DFT results

Task: estimate the rev-vdW-DF2 result for CCHCHCCHO(ads) → CHCCHCHC(ads) + O(ads) on the Rh(211) surface (remark: not checked against measurements).
Answer: reaction energy with each species adsorbed separately -0.32 eV

Task: estimate the optB88-vdW//rev-vdW-DF2 result for the reaction Ti(N(CH3)2)2Cp(NH)* → Ti(N(CH3)2)2CpN* + H* on N/Ti-terminated TiN(100) (remark: this method puts whole depositions too far uphill).
Answer: reaction energy with each species adsorbed separately 0.73 eV

Task: estimate the r2SCAN+rVV10//rev-vdW-DF2 result for the reaction RhCl(CO)2* + AlCl3* → AlCl4* + Rh(CO)2* on Al/Rh-terminated RhAl(110) (remark: this method puts whole depositions too far uphill).
Answer: reaction energy with each species adsorbed separately -0.34 eV

Task: estimate the optB88-vdW//rev-vdW-DF2 result for the O-loss step CH$_3$C(O)CHC(CH$_2$)O* → CH$_3$CCHC(CH$_2$)O* + O* on the ScSi(010) slab (Sc/Si-terminated, bulk cell edges c < a < b) (remark: not checked against measurements; the program warned about an electronic state).
Answer: reaction energy with each species adsorbed separately -0.05 eV

Task: estimate the PBE0-D3(BJ) on r2SCAN+rVV10 geometries result for the reaction Si-CH3 + H2O → Si-OH + CH4 of one molecule with one Si-CH3 bond in low-k organosilicate glass (SiCOH) with a 2:3 CH3:Si ratio (Si$_{27}$C$_{18}$O$_{45}$H$_{54}$ supercell) (attack on Si bonded to 3 O and 1 C, cleaving one typical 1.84 Å bond to C that carries 3 H and 1 Si, at 109°, 110° and 113° to that bond) (remark: the same calculation in r2SCAN+rVV10 missed its lab check on reaction energies; the glass is a bond-switching model).
Answer: reaction energy (relative to the gas-phase molecule and pristine glass, by-product in the gas phase, negative if exothermic) -1.05 eV

Task: estimate the r2SCAN+rVV10 result for the reaction SiH2* → Si* + H2(g) (elimination from an adsorbed fragment; the group's H leaves with one of its own H atoms) bridging the two atoms of one dimer (Si and Si) on clean Si(001)-(2×1) apart from the reaction site (cell cross-section 2.36 nm² parallel to the surface) (remark: not checked against measurements).
Answer: net reaction energy to the desorbed, separated products 1.74 eV, ΔE$_r$ to the adsorbed product state, prior to desorption 1.69 eV and desorption energy of the gaseous product 0.05 eV

Task: estimate the r2SCAN+rVV10//rev-vdW-DF2 result for the reaction CHC(O)O* → CC(O)O* + H* on Ir(211) (remark: not checked against measurements).
Answer: reaction energy with each species adsorbed separately -0.54 eV

Task: estimate the r2SCAN+rVV10//rev-vdW-DF2 result for the reaction Cu(P(CH3)3)(Cp)* → Cu(P(CH3)3)* + (Cp)* on Al-terminated θ-CuAl2(001) (remark: this method puts whole depositions too far uphill).
Answer: reaction energy with each species adsorbed separately -0.95 eV

Task: estimate the rev-vdW-DF2 on r2SCAN+rVV10 geometries result for the reaction B-N + H2 → B-H + H-N of one molecule with one B-N bond in amorphous sp²-bonded BN (at one 1.46 Å bond picked as typical, with the attacked B bonded to 3 N, and the leaving N to 3 B at angles of 119° and 129° to the bond) (remark: the same calculation in r2SCAN+rVV10 missed its lab check on reaction energies; the glass is a bond-switching model; the attacked bond doesn't fully break).
Answer: overall reaction energy from the free gas molecule and guest-free glass to the product (negative if downhill) 0.74 eV

Task: estimate the optB88-vdW//rev-vdW-DF2 result for *Sc(C$_2$H$_5$)Cl$_2$ + *H → *ScCl$_2$ + *C$_2$H$_6$ on the mixed Al/Sc-terminated Al$_3$Sc(111) surface (remark: this method puts whole depositions too far uphill).
Answer: reaction energy with each species adsorbed separately 0.01 eV

Task: estimate the r2SCAN+rVV10//rev-vdW-DF2 result for cleavage of hydrogen from surface-bound CHCHC, with CHCC and H both staying adsorbed, on Al$_3$Ti(110) terminated by aluminum (remark: not checked against measurements).
Answer: reaction energy with each species adsorbed separately 0.28 eV

Task: estimate the optB88-vdW//rev-vdW-DF2 result for the elementary step CH$_2$C(C)C(C)CHO* + O* → CH$_2$C(C)C(C)CO* + OH* on Ru(0001) (remark: not checked against measurements).
Answer: reaction energy with each species adsorbed separately 0.89 eV

Q: What does r2SCAN+rVV10//rev-vdW-DF2 give for SiHCH₂CHCH₂(ads) → SiCH₂CHCH₂(ads) + H(ads) on Si-terminated RhSi(011) (MnP type, axes b < a < c) (remark: not checked against measurements)?
A: The reaction energy with each species adsorbed separately is 0.11 eV.

Task: estimate the rev-vdW-DF2//r2SCAN+rVV10 result for the reaction O-[C3H7Cl2Si]* + MoCl5 → O-MoCl4* + [C3H7Cl2Si]Cl at a full inhibitor layer of trichloro(propyl)silane (bound by Si(nPr)Cl3 + H* → SiC3H7Cl2* + HCl; 2.7 per nm²), less one molecule per cell, on amorphous Al$_2$O$_3$ with 7.2×10¹⁴ OH/cm² (cell footprint 1.11 nm²) (remark: not checked against measurements; one patch of a glass that a learned potential made; the slab has a lower form).
Answer: reaction energy before product desorption, relative to the separated reactants -0.46 eV and reaction energy from the separated reactants to the separated products -0.23 eV

Q: What does r2SCAN+rVV10//rev-vdW-DF2 give for scission of chemisorbed CH$_2$CH into adsorbed C$_2$H$_2$ and adsorbed H on CsCl-type RuSi(110) with Ru/Si termination (remark: not checked against measurements)?
A: The reaction energy with each species adsorbed separately is 0.51 eV.

Task: estimate the r2SCAN+rVV10 result for the etch step COF2(g) → COF (on 1 Mg and 1 O) + F (on 2 Mg) (COF2 breaking its C-F bond) on clean MgO(100) surface (computational cell spanning 1.41 nm² in the surface plane) (remark: not checked against measurements; the product is barely a minimum).
Answer: reaction energy ΔE$_r$ (product relative to isolated reactants) -0.79 eV